Computed values

crystal  symmetry  theory  result
Sc2TaC3  C2/m  DFT-r2SCAN  unscreened free-carrier plasma energy ħω_p 4.79 eV; smallest eigenvalue of the unscreened plasma frequency tensor 4.54 eV; ħω of the lowest plasmon 21.00 eV; plasmonic quality factor −ε1/ε2 at 633 nm 0.12; solar absorptance at zero transmittance 44 %; luminous transmittance of a 10 nm thick film 39 %
TiIr4Zn2Ge  P4/mmm  DFT-r2SCAN  unscreened free-carrier plasma energy ħω_p 3.46 eV; smallest eigenvalue of the unscreened plasma frequency tensor 2.86 eV; ħω of the lowest plasmon 20.22 eV; solar absorptance at zero transmittance 49 %; luminous transmittance of a 10 nm thick film 20 %; bandwidth of hyperbolic dispersion 0.00 eV
CaLaAg2  P4/mmm  DFT-r2SCAN  unscreened free-carrier plasma energy ħω_p 4.53 eV; smallest eigenvalue of the unscreened plasma frequency tensor 3.94 eV; ħω of the lowest plasmon 10.30 eV; plasmonic quality factor −ε1/ε2 at 633 nm 0.64; solar absorptance at zero transmittance 38 %; luminous transmittance of a 10 nm thick film 45 %
YRh2In2  P2_1/m  DFT-r2SCAN  unscreened free-carrier plasma energy ħω_p 3.57 eV; smallest eigenvalue of the unscreened plasma frequency tensor 2.71 eV; ħω of the lowest plasmon 11.97 eV; plasmonic quality factor −ε1/ε2 at 633 nm 0.14; solar absorptance at zero transmittance 44 %; luminous transmittance of a 10 nm thick film 31 %
PdGa3  Cmcm  DFT-r2SCAN  unscreened free-carrier plasma energy ħω_p 5.86 eV; smallest eigenvalue of the unscreened plasma frequency tensor 5.26 eV; ħω of the lowest plasmon 14.82 eV; plasmonic quality factor −ε1/ε2 at 633 nm 0.15; solar absorptance at zero transmittance 31 %; luminous transmittance of a 10 nm thick film 12 %
ZnIn3  P4/mmm  DFT-r2SCAN  unscreened free-carrier plasma energy ħω_p 9.83 eV; smallest eigenvalue of the unscreened plasma frequency tensor 9.13 eV; ħω of the lowest plasmon 11.13 eV; plasmonic quality factor −ε1/ε2 at 633 nm 3.3; solar absorptance at zero transmittance 8 %; luminous transmittance of a 10 nm thick film 14 %
Ni8Al2P  Immm  DFT-r2SCAN  unscreened free-carrier plasma energy ħω_p 3.59 eV; smallest eigenvalue of the unscreened plasma frequency tensor 2.96 eV; ħω of the lowest plasmon 17.69 eV; plasmonic quality factor −ε1/ε2 at 633 nm 0.40; solar absorptance at zero transmittance 38 %; luminous transmittance of a 10 nm thick film 29 %
LaNiIrGa2  I-4m2  DFT-r2SCAN  unscreened free-carrier plasma energy ħω_p 4.26 eV; smallest eigenvalue of the unscreened plasma frequency tensor 3.46 eV; ħω of the lowest plasmon 13.70 eV; plasmonic quality factor −ε1/ε2 at 633 nm 0.28; solar absorptance at zero transmittance 41 %; luminous transmittance of a 10 nm thick film 30 %
Sc4PtGa12  Im-3m  DFT-r2SCAN  unscreened free-carrier plasma energy ħω_p 3.46 eV; ħω of the lowest plasmon 14.78 eV; plasmonic quality factor −ε1/ε2 at 633 nm 0.17; solar absorptance at zero transmittance 35 %; luminous transmittance of a 10 nm thick film 19 %; ⟨ε2^inter⟩ (800–2500 nm) 59
BaLaCu2Ge2  P-3m1  DFT-r2SCAN  unscreened free-carrier plasma energy ħω_p 3.23 eV; smallest eigenvalue of the unscreened plasma frequency tensor 1.04 eV; ħω of the lowest plasmon 11.79 eV; plasmonic quality factor −ε1/ε2 at 633 nm 0.33; solar absorptance at zero transmittance 49 %; luminous transmittance of a 10 nm thick film 53 %
AuTi3N2  P6_3/mmc  DFT-r2SCAN  unscreened free-carrier plasma energy ħω_p 4.05 eV; smallest eigenvalue of the unscreened plasma frequency tensor 3.83 eV; ħω of the lowest plasmon 3.83 eV; photon-energy span of the clear window above the plasmon 0.00 eV; plasmonic quality factor −ε1/ε2 at 633 nm 0.18; solar absorptance at zero transmittance 38 %
Ba2RhAuGa  P4/nmm  DFT-r2SCAN  unscreened free-carrier plasma energy ħω_p 2.35 eV; smallest eigenvalue of the unscreened plasma frequency tensor 1.52 eV; ħω of the lowest plasmon 9.53 eV; plasmonic quality factor −ε1/ε2 at 633 nm 0.52; solar absorptance at zero transmittance 46 %; luminous transmittance of a 10 nm thick film 45 %
MgNi4P2  R-3m  DFT-r2SCAN  unscreened free-carrier plasma energy ħω_p 5.17 eV; smallest eigenvalue of the unscreened plasma frequency tensor 3.92 eV; ħω of the lowest plasmon 19.30 eV; solar absorptance at zero transmittance 40 %; luminous transmittance of a 10 nm thick film 28 %; bandwidth of hyperbolic dispersion 0.00 eV
CaPd2Zn  R-3m  DFT-r2SCAN  unscreened free-carrier plasma energy ħω_p 5.87 eV; smallest eigenvalue of the unscreened plasma frequency tensor 4.47 eV; ħω of the lowest plasmon 7.12 eV; plasmonic quality factor −ε1/ε2 at 633 nm 0.33; solar absorptance at zero transmittance 36 %; luminous transmittance of a 10 nm thick film 44 %
AuZnIn2  Amm2  DFT-r2SCAN  unscreened free-carrier plasma energy ħω_p 8.28 eV; smallest eigenvalue of the unscreened plasma frequency tensor 7.82 eV; ħω of the lowest plasmon 10.86 eV; plasmonic quality factor −ε1/ε2 at 633 nm 1.4; solar absorptance at zero transmittance 17 %; luminous transmittance of a 10 nm thick film 15 %
W2RhPt  P4/mmm  DFT-r2SCAN  unscreened free-carrier plasma energy ħω_p 6.38 eV; smallest eigenvalue of the unscreened plasma frequency tensor 4.86 eV; ħω of the lowest plasmon 14.12 eV; solar absorptance at zero transmittance 36 %; luminous transmittance of a 10 nm thick film 12 %; bandwidth of hyperbolic dispersion 0.00 eV